Crystal	System	Theory	Remark	OH-radical binding energy (bound if >0), q = +1 before and after binding [eV]	Binding energy (positive if bound) relative to a free OH radical (Fermi level at the VBM of 4H-SiC) [eV]
C dangling bond (backed by three Si) with added OH near the interface of Al2O3 on 4H-SiC(0001)	depth 1.1 Å in the 4H-SiC, Al2O3 on C-face (000-1), interface 2	hybrid DFT (HSE06)	one site in one model; the site was built around H, so may be tight; a lower structure may be missing; the passivant also bonds to other atoms; the passivant doesn't stay bonded at the defect; the defect moves or rebonds away from this site; its depth differs with its charge; not checked against measurements	2.97	2.85